According to r²SCAN, VW3Co4Ge4 (Pm) has a volume of 13.0 Å³ per atom.
According to SevenNet-l3i5 (machine-learned potential), the (100) face of GdNi4As2 (P42/mnm) (10.8 Å film) has a surface energy σ of 1.22 J m-2.
At the r2SCAN+D3(BJ)-ATM level, HfGaS (P4/nmm) shows a DOS within ~0.4 eV of EF of 0.329 states/eV per atom.
According to HISS, the (100) face of BaMnAs2O8 (C2/m) (4.0 Å film) (remark: not the ground state) has a calculated electronic band gap of 1.96 eV.
According to PBEsol, the (101) surface of Zr4CoAg (P4/mcc) (8.3 Å film) has a work function Φ of 3.59 eV.
According to r2SCAN+D3(BJ), the (10-10) surface of In2AlN3 (P-3m1) (5.4 Å film) has a surface energy σ of 2.51 J m-2.
At the HSE06 level, the (110) face of Fe2Ir (C2/m) (7.9 Å film) (remark: doubtful: it includes the strain energy of another functional's geometry) shows a surface energy σ of 2.52 J m-2.
According to PBEsol+D3(BJ), Si_Al (4-fold site) in MgInAlO4 (Cm) (1 in 4) (remark: doubtful) has a M_tot per cell of 0.120 μ_B and a maximum site-projected spin moment of 0.019 μ_B.